Calculations on the gas-phase dissociative electron attachment e⁻ + Ir(O)H2 → Ir(O)H + H⁻ with r²SCAN-D4//ωB97X-D3(BJ) (remark: not checked against measurements) yield a thermochemical threshold at 0 K of 2.25 eV.
Calculations on the gas-phase dissociative electron attachment e⁻ + InCl(PH3) → In(PH3) + Cl⁻ with ωB97M-V//ωB97X-D3(BJ) (remark: not checked against measurements) yield a thermochemical threshold at 0 K of 0.96 eV.
With ωB97M-V//ωB97X-D3(BJ), we obtain for the gas-phase electron-impact dissociative ionization GeHBr₃ + e⁻ → H⁺ + GeBr₃ + 2e⁻ (remark: not checked against measurements) a thermochemical threshold at 0 K of 16.58 eV.
With r²SCAN-D4//ωB97X-D3(BJ), we obtain for the gas-phase dissociative electron attachment e⁻ + MoOCl(NEtMe) → MoO(NEtMe) + Cl⁻ (remark: not checked against measurements; a ground state's spin is unsure) a thermochemical threshold at 0 K of 0.89 eV.
With r²SCAN-D4//ωB97X-D3(BJ), we obtain for the gas-phase electron-impact dissociative ionization CoOCl + e⁻ → Cl⁺ + CoO + 2e⁻ (remark: not checked against measurements) a thermochemical threshold at 0 K of 17.27 eV.
With CCSD(T)//ωB97X-D3(BJ), we obtain for the gas-phase dissociative ionization e⁻ + GeMe2(OMe) → GeMe2⁺ + OCH3 + 2 e⁻ (remark: not checked against measurements) a thermochemical threshold at 0 K of 10.69 eV.
Calculations on the CoCl⁻ + NH₂ channel of dissociative attachment to CoCl(NH₂) in the gas phase with CCSD(T)//ωB97X-D3(BJ) (remark: not checked against measurements) yield a thermochemical threshold at 0 K of 2.03 eV.
Calculations on the gas-phase dissociative ionization e⁻ + TaCl4(OPh) → TaCl3(OPh)⁺ + Cl + 2 e⁻ with B2GP-PLYP-D3(BJ)//ωB97X-D3(BJ) (remark: not checked against measurements) yield a thermochemical threshold at 0 K of 10.29 eV.
With CCSD(T)//ωB97X-D3(BJ), we obtain for the gas-phase reaction of Ni(OAc) with a free electron to produce Ni and the OAc⁻ anion (remark: not checked against measurements) a thermochemical threshold at 0 K of 1.03 eV.
With ωB97M-V//ωB97X-D3(BJ), we obtain for the gas-phase ion-pair process e⁻ + C₂H₃Cl → CHCl⁺ + CH₂⁻ + e⁻ (parent molecule: chloroethylene) (remark: not checked against measurements) a thermochemical threshold at 0 K of 15.51 eV.
With r²SCAN-D4//ωB97X-D3(BJ), we obtain for the gas-phase dissociative ionization e⁻ + HfCl(NH2)2 → HfCl(NH2)⁺ + NH2 + 2 e⁻ (remark: not checked against measurements) a thermochemical threshold at 0 K of 11.26 eV.
Calculations on the gas-phase dissociative ionization e⁻ + SnHMe → SnMe + H⁺ + 2 e⁻ with PBE0-D3(BJ)//ωB97X-D3(BJ) (remark: not checked against measurements) yield a thermochemical threshold at 0 K of 16.13 eV.
Calculations on the NbO(NH₂)⁺ + NH₂ + 2e⁻ channel in electron ionization of gas-phase NbO(NH₂)₂ with PBE0-D3(BJ)//ωB97X-D3(BJ) (remark: not checked against measurements) yield a thermochemical threshold at 0 K of 11.29 eV.
Calculations on the gas-phase ion-pair formation e⁻ + Zr(OtBu) → Zr⁺ + OtBu⁻ + e⁻ with B2GP-PLYP-D3(BJ)//ωB97X-D3(BJ) (remark: not checked against measurements; spin-contaminated; an atom's spin-orbit lowering may be too small) yield a thermochemical threshold at 0 K of 9.70 eV.
With r²SCAN-D4//ωB97X-D3(BJ), we obtain for the gas-phase dissociative ionization e⁻ + Hacac → CH3CCHC(O)CH3⁺ + OH + 2 e⁻ (parent molecule: acetylacetone (enol)) a thermochemical threshold at 0 K of 12.44 eV.
With PBE0-D3(BJ)//ωB97X-D3(BJ), we obtain for the gas-phase electron-impact dissociative ionization SnH₂(PH₃) + e⁻ → H⁺ + SnH(PH₃) + 2e⁻ (remark: not checked against measurements) a thermochemical threshold at 0 K of 16.20 eV.
With PBE0-D3(BJ)//ωB97X-D3(BJ), we obtain for the gas-phase dissociative electron attachment e⁻ + TiCl4(NMe3) → TiCl3(NMe3)⁻ + Cl (remark: not checked against measurements) a thermochemical threshold at 0 K of 1.61 eV.
Calculations on dissociative electron attachment to gas-phase SiH₃I yielding SiH₂I⁻ + H with r²SCAN-D4//ωB97X-D3(BJ) (remark: not checked against measurements) yield a thermochemical threshold at 0 K of 1.59 eV.
With r²SCAN-D4//ωB97X-D3(BJ), we obtain for ion-pair production in the gas phase (e + IrCl(PF₃) → Ir(PF₃)⁺ + Cl⁻ + e) (remark: not checked against measurements) a thermochemical threshold at 0 K of 8.23 eV.
With B2GP-PLYP-D3(BJ)//ωB97X-D3(BJ), we obtain for the gas-phase dissociative ionization e⁻ + HNCO → NCO⁺ + H + 2 e⁻ (parent molecule: isocyanic acid) (remark: this method's mean absolute error is over its lab check's limit) a thermochemical threshold at 0 K of 16.44 eV.
Calculations on the gas-phase dissociative electron attachment e⁻ + BH2(iPr) → BH(iPr)⁻ + H with PBE0-D3(BJ)//ωB97X-D3(BJ) (remark: not checked against measurements; a ground state's spin is unsure) yield a thermochemical threshold at 0 K of 4.23 eV.
With PBE0-D3(BJ)//ωB97X-D3(BJ), we obtain for dissociative electron capture by WO₂(NH₂) in the gas phase giving WO₂ + NH₂⁻ (remark: not checked against measurements) a thermochemical threshold at 0 K of 4.11 eV.
Calculations on the dissociation of an isolated CFClI molecule into CFCl and I⁻ upon capture of a free electron with PBE0-D3(BJ)//ωB97X-D3(BJ) (remark: not checked against measurements) yield a thermochemical threshold at 0 K of -1.44 eV.
Calculations on the process CdBr(g) + e⁻ → Cd(g) + Br⁺(g) + 2e⁻ with PBE0-D3(BJ)//ωB97X-D3(BJ) (remark: not checked against measurements) yield a thermochemical threshold at 0 K of 13.35 eV.
With r²SCAN-D4//ωB97X-D3(BJ), we obtain for the gas-phase dissociative ionization e⁻ + NEt → C2H5⁺ + N + 2 e⁻ (parent molecule: ethylnitrene) (remark: not checked against measurements) a thermochemical threshold at 0 K of 11.36 eV.
With B2GP-PLYP-D3(BJ)//ωB97X-D3(BJ), we obtain for the gas-phase dissociative ionization e⁻ + PdCp(allyl) → PdCp⁺ + allyl + 2 e⁻ (remark: not checked against measurements) a thermochemical threshold at 0 K of 10.11 eV.
With ωB97M-V//ωB97X-D3(BJ), we obtain for the gas-phase dissociative electron attachment e⁻ + InF2(OH) → InF2⁻ + OH (remark: not checked against measurements) a thermochemical threshold at 0 K of 0.23 eV.
Calculations on the gas-phase dissociative ionization e⁻ + BMe2(OEt) → BMe(OEt)⁺ + CH3 + 2 e⁻ with ωB97M-V//ωB97X-D3(BJ) (remark: not checked against measurements) yield a thermochemical threshold at 0 K of 9.86 eV.
Calculations on the gas-phase dissociative ionization e⁻ + GaCl2(NMe3) → GaCl2 + NMe3⁺ + 2 e⁻ with r²SCAN-D4//ωB97X-D3(BJ) (remark: not checked against measurements) yield a thermochemical threshold at 0 K of 8.71 eV.
With ωB97M-V//ωB97X-D3(BJ), we obtain for the gas-phase dissociative electron attachment e⁻ + SnMe3(SMe) → SnMe3 + SMe⁻ (remark: not checked against measurements) a thermochemical threshold at 0 K of 1.28 eV.
Calculations on the dissociation of an isolated SiCl(OH)₃ molecule into Si(OH)₃ and Cl⁻ upon capture of a free electron with r²SCAN-D4//ωB97X-D3(BJ) (remark: not checked against measurements) yield a thermochemical threshold at 0 K of 1.38 eV.
Calculations on the gas-phase dissociative electron attachment e⁻ + SiH3(NsBu2) → SiH3⁻ + NsBu2 with r²SCAN-D4//ωB97X-D3(BJ) (remark: not checked against measurements) yield a thermochemical threshold at 0 K of 2.04 eV.